First-principles data

At the r2SCAN level, an In atom (neighbours O at 2.09, 2.14 and 2.31 Å; nearest metal Ga at 3.15 Å; 3.17 Å from the defect) with the most spin in its sphere at an O vacancy holding one H (charge 0; as H on metal; the missing O was bonded to 2 In and 1 Ga; nearest metals Ga at 1.6 Å, In at 2.3 Å, In at 3.2 Å, Ga at 3.3 Å and In at 3.6 Å) in amorphous InGaZnO₄ with a low mass density of 4.75 g cm⁻³ (remark: not checked against measurements; a learned potential made the glass; this method's Ga and In couplings were 30 to 70% too small in two measured radicals; the isotropic part lacks core polarization; this form is never the stable one in HSE06) shows a ¹¹⁵In isotropic hyperfine coupling constant of 7816 MHz, a principal ¹¹⁵In hyperfine coupling constant of least magnitude of 7747 MHz, a ¹¹⁵In hyperfine interaction along the principal axis of second-strongest coupling of 7751 MHz and a principal ¹¹⁵In hyperfine coupling constant of greatest magnitude of 7950 MHz. According to LAK on r2SCAN geometries, an In atom (neighbours O at 2.10, 2.11, 2.13, 2.16 and 2.18 Å; nearest metal Zn at 3.04 Å; 4.44 Å from the defect) at an O vacancy (charge +1; the missing O was bonded to 2 In and 2 Zn; nearest metals Zn at 1.8 Å, In at 2.2 Å, In at 2.5 Å, Zn at 2.6 Å and Ga at 3.3 Å) in a-In–Ga–Zn–O with cation ratio In:Ga:Zn = 1:1:2 (remark: not checked against measurements; a learned potential made the glass; the isotropic part lacks core polarization; this form is never the stable one in HSE06) has a ¹¹⁵In isotropic hyperfine coupling constant of 54.0 MHz, a principal ¹¹⁵In hyperfine coupling constant of least magnitude of 52.8 MHz, a ¹¹⁵In hyperfine interaction along the principal axis of second-strongest coupling of 53.0 MHz and a principal ¹¹⁵In hyperfine coupling constant of greatest magnitude of 56.0 MHz. At the LAK on r2SCAN geometries level, an In atom (neighbours O at 2.03, 2.10, 2.11 and 2.13 Å; nearest metal Zn at 2.99 Å; 2.29 Å from the defect) at an O vacancy (charge +1; the missing O was bonded to 3 In; nearest metals In at 2.1 Å, In at 2.3 Å, In at 3.0 Å, Zn at 3.4 Å and Zn at 3.4 Å) in a-In–Ga–Zn–O with cation ratio In:Ga:Zn = 3:1:2 (remark: not checked against measurements; a learned potential made the glass; it may ionize in a larger cell; the isotropic part lacks core polarization; this form is never the stable one in HSE06) shows a ¹¹⁵In isotropic hyperfine coupling constant of 383 MHz, a principal ¹¹⁵In hyperfine coupling constant of least magnitude of 364 MHz, a ¹¹⁵In hyperfine interaction along the principal axis of second-strongest coupling of 369 MHz and a principal ¹¹⁵In hyperfine coupling constant of greatest magnitude of 414 MHz. At the r2SCAN level, an In atom (neighbours O at 2.10, 2.13, 2.15, 2.20 and 2.33 Å; nearest metal Ga at 3.14 Å; 2.56 Å from the defect) at an O vacancy (charge +1; the missing O was bonded to 2 In and 1 Ga; nearest metals Ga at 1.6 Å, In at 2.5 Å, In at 2.6 Å, Zn at 2.9 Å and Ga at 2.9 Å) in a-In–Ga–Zn–O with cation ratio In:Ga:Zn = 2:3:1 (remark: not checked against measurements; a learned potential made the glass; this method's Ga and In couplings were 30 to 70% too small in two measured radicals; the isotropic part lacks core polarization; this form is never the stable one in HSE06) shows a ¹¹⁵In isotropic hyperfine coupling constant of 579 MHz, a principal ¹¹⁵In hyperfine coupling constant of least magnitude of 550 MHz, a ¹¹⁵In hyperfine interaction along the principal axis of second-strongest coupling of 556 MHz and a principal ¹¹⁵In hyperfine coupling constant of greatest magnitude of 633 MHz. According to HSE06 on r2SCAN geometries, an In atom (neighbours O at 2.07, 2.10, 2.15, 2.21 and 2.21 Å; nearest metal Ga at 3.15 Å; 2.45 Å from the defect) at an O vacancy (charge +1; the missing O was bonded to 3 In and 1 Ga; nearest metals Ga at 2.1 Å, In at 2.1 Å, In at 2.3 Å, In at 2.5 Å and Ga at 3.3 Å) in amorphous In-Ga-O with In:Ga = 1:1 (remark: not checked against measurements; a learned potential made the glass; this method's Ga and In couplings were 30 to 70% too small in two measured radicals; the isotropic part lacks core polarization; this form is never the stable one in HSE06) has a ¹¹⁵In isotropic hyperfine coupling constant of 219 MHz, a principal ¹¹⁵In hyperfine coupling constant of least magnitude of 212 MHz, a ¹¹⁵In hyperfine interaction along the principal axis of second-strongest coupling of 214 MHz and a principal ¹¹⁵In hyperfine coupling constant of greatest magnitude of 231 MHz. According to HSE06 on r2SCAN geometries, an In atom (neighbours O at 2.09, 2.14, 2.17, 2.21 and 2.27 Å; nearest metal Ga at 2.97 Å; 2.28 Å from the defect) with the most spin in its sphere at an O vacancy (charge +1; the missing O was bonded to 2 In, 1 Ga and 1 Zn; nearest metals Zn at 2.1 Å, In at 2.2 Å, In at 2.3 Å, Ga at 2.5 Å and In at 3.3 Å) in a-In–Ga–Zn–O with cation ratio In:Ga:Zn = 1:2:1 (remark: not checked against measurements; a learned potential made the glass; this method's Ga and In couplings were 30 to 70% too small in two measured radicals; the isotropic part lacks core polarization; this form is never the stable one in HSE06) has a ¹¹⁵In isotropic hyperfine coupling constant of 1623 MHz, a principal ¹¹⁵In hyperfine coupling constant of least magnitude of 1557 MHz, a ¹¹⁵In hyperfine interaction along the principal axis of second-strongest coupling of 1562 MHz and a principal ¹¹⁵In hyperfine coupling constant of greatest magnitude of 1751 MHz. According to LAK on r2SCAN geometries, an In atom (neighbours O at 2.10, 2.12, 2.14, 2.24, 2.46 and 2.50 Å; nearest metal Zn at 3.05 Å; 4.4 Å from the defect) at an O vacancy (charge +1; the missing O was bonded to 1 In and 2 Zn; nearest metals Zn at 1.6 Å, Zn at 1.7 Å, Zn at 2.7 Å, In at 3.0 Å and In at 3.1 Å) in a-In–Ga–Zn–O with cation ratio In:Ga:Zn = 1:1:4 (remark: not checked against measurements; a learned potential made the glass; it may ionize in a larger cell; the isotropic part lacks core polarization; this form is never the stable one in HSE06) has a ¹¹⁵In isotropic hyperfine coupling constant of 28.5 MHz, a principal ¹¹⁵In hyperfine coupling constant of least magnitude of 27.6 MHz, a ¹¹⁵In hyperfine interaction along the principal axis of second-strongest coupling of 28.2 MHz and a principal ¹¹⁵In hyperfine coupling constant of greatest magnitude of 29.8 MHz.